{"formula": "Cu in place of one Si atom 0.4 Å below the Si-terminated NbSi2(10-12) surface", "xc": "BEEF-vdW on rescaled rev-vdW-DF2 geometries", "remark": "the same calculation in rev-vdW-DF2 missed its lab check on pure metals", "reaction energy ΔE for host + Cu(s) → Cu-substituted host + Si(s) [eV]": 1.18, "impurity segregation energy, E(this site) − E(same site type 4.1 Å deep) [eV]": -0.37}